Computed values

Formula	System	Functional	Remark	Result
an adlayer of atomic Ru on Al-terminated RuAl(100)	1.07 nm² cell	rev-vdW-DF2	not checked against measurements; lies above a mixture of thinner and denser layers in rev-vdW-DF2; the program warned about an electronic state	average formation energy per adsorbate at a coverage of 11.2 nm⁻², relative to bulk Ru 0.90 eV; average formation energy per adsorbate at a coverage of 13.0 nm⁻², relative to bulk Ru 0.81 eV
an adlayer of atomic P on Ru/Si-terminated CsCl-type RuSi(110)	0.97 nm² cell	RPBE//rev-vdW-DF2	not checked against measurements	average formation energy per adsorbate at a coverage of 1.0 nm⁻², relative to gas-phase PH3 and H2 -0.37 eV; average formation energy per adsorbate at a coverage of 4.1 nm⁻², relative to gas-phase PH3 and H2 -0.46 eV; average formation energy per adsorbate at a coverage of 6.2 nm⁻², relative to gas-phase PH3 and H2 -0.42 eV; average formation energy per adsorbate at a coverage of 8.2 nm⁻², relative to gas-phase PH3 and H2 -0.34 eV; average formation energy per adsorbate at a coverage of 10.3 nm⁻², relative to gas-phase PH3 and H2 -0.26 eV; average formation energy per adsorbate at a coverage of 14.4 nm⁻², relative to gas-phase PH3 and H2 -0.06 eV
NH2 adlayer on the Al-terminated Al3Ti(110) surface	A = 1.4 nm²	RPBE//rev-vdW-DF2	not checked against measurements; the surface itself rearranges; at best metastable in rev-vdW-DF2; may be far too high, as forms that rebuild the surface were set aside	average formation energy per adsorbate at a coverage of 14.3 nm⁻², relative to gas-phase NH3 and H2 0.06 eV
adlayer of dmap on Al/Ni-terminated NiAl(110)	0.94 nm² cell, dmap: 1-dimethylamino-2-propoxide	RPBE//rev-vdW-DF2	not checked against measurements	average formation energy ΔE_form per adsorbed species at 1.1 adsorbates/nm², with gaseous CH4, H2O, NH3 and H2 as references 5.55 eV; average formation energy ΔE_form per adsorbed species at 2.1 adsorbates/nm², with gaseous CH4, H2O, NH3 and H2 as references 6.02 eV; average formation energy ΔE_form per adsorbed species at 3.2 adsorbates/nm², with gaseous CH4, H2O, NH3 and H2 as references 5.99 eV; average formation energy ΔE_form per adsorbed species at 4.3 adsorbates/nm², with gaseous CH4, H2O, NH3 and H2 as references 6.21 eV
an adlayer of atomic P on Si-terminated tetragonal MoSi2(112)	1.24 nm² cell	RPBE//rev-vdW-DF2	not checked against measurements; the surface itself rearranges; may be far too high, as forms that rebuild the surface were set aside	average formation energy per adsorbate at a coverage of 14.5 nm⁻², relative to gas-phase PH3 and H2 -0.13 eV
fluorine adatom layer on the CoSi2(110) surface exposing both cobalt and silicon	A = 1.21 nm²	RPBE//rev-vdW-DF2	not checked against measurements; the surface itself rearranges; may be far too high, as forms that rebuild the surface were set aside	ΔEf per adsorbate at 14.8 nm^-2 vs. F2(g), mean -3.28 eV; ΔEf per adsorbate at 16.5 nm^-2 vs. F2(g), mean -3.20 eV; ΔEf per adsorbate at 17.3 nm^-2 vs. F2(g), mean -3.08 eV
CN on Co(0001)	A = 0.85 nm²	optB88-vdW//rev-vdW-DF2	not checked against measurements; at best metastable in rev-vdW-DF2	coverage-dependent average formation energy per adsorbate, θ = 10.6 nm⁻², relative to CH4, NH3 and H2 in the gas phase 2.71 eV; coverage-dependent average formation energy per adsorbate, θ = 11.8 nm⁻², relative to CH4, NH3 and H2 in the gas phase 2.88 eV
CH3C on Ru(0001)	A = 1.02 nm²	optB88-vdW//rev-vdW-DF2	-	average formation energy per adsorbate at a coverage of 9.8 nm⁻², relative to gas-phase CH4 and H2 1.25 eV; average formation energy per adsorbate at a coverage of 10.8 nm⁻², relative to gas-phase CH4 and H2 1.48 eV; average formation energy per adsorbate at a coverage of 11.8 nm⁻², relative to gas-phase CH4 and H2 1.71 eV
Al(CH3) on Mo(110)	A = 1.12 nm²	r²SCAN+rVV10//rev-vdW-DF2	not checked against measurements	E_form per adsorbate (mean, 0.9 nm⁻², reference states Al(s), CH4(g), H2(g)) -0.65 eV; E_form per adsorbate (mean, 3.6 nm⁻², reference states Al(s), CH4(g), H2(g)) -0.89 eV; E_form per adsorbate (mean, 7.1 nm⁻², reference states Al(s), CH4(g), H2(g)) -0.93 eV; E_form per adsorbate (mean, 8.9 nm⁻², reference states Al(s), CH4(g), H2(g)) -0.90 eV; E_form per adsorbate (mean, 9.8 nm⁻², reference states Al(s), CH4(g), H2(g)) -0.77 eV; E_form per adsorbate (mean, 10.7 nm⁻², reference states Al(s), CH4(g), H2(g)) -0.68 eV
layer of Br(ads) on Si-terminated C49-TiSi2(021) (axis convention a < c < b)	A = 1.36 nm²	rev-vdW-DF2	not checked against measurements	ΔEf per adsorbate at 0.7 nm^-2 vs. Br2(g), mean -2.05 eV; ΔEf per adsorbate at 3.7 nm^-2 vs. Br2(g), mean -1.98 eV; ΔEf per adsorbate at 5.2 nm^-2 vs. Br2(g), mean -1.92 eV; ΔEf per adsorbate at 7.4 nm^-2 vs. Br2(g), mean -1.80 eV
adlayer of MoCp on Si-terminated Mo3Si(110)	A = 2.03 nm²	rev-vdW-DF2	not checked against measurements; lies above a mixture of thinner and denser layers in rev-vdW-DF2	E_form per adsorbate (mean, 2.5 nm⁻², reference states Mo(s), CH4(g), H2(g)) 4.53 eV
SiH3 adsorbate layer on the Si termination of TiSi(210) (axis convention b < c < a)	A = 0.97 nm²	RPBE//rev-vdW-DF2	not checked against measurements	average formation energy per adsorbate at a coverage of 8.2 nm⁻², relative to gas-phase SiH4 and H2 0.23 eV